Simulation summary

Calculations on Zn2RhCu in P4mm with PET-OMat-S (machine-learned potential) yield an E_form of -0.15 eV per atom. Calculations on SnAg₂Au in P3m1 with DFT (PBEsol) yield an E_form of 0.06 eV per atom. With PET-OMat-S (machine-learned potential), we obtain for Ni₂PdHfGe₂ in P4mm an E_form of -0.48 eV per atom. With r²SCAN+D3(BJ), we obtain for Te4Sb3AsI4 in Cm an E_form of -0.34 eV per atom.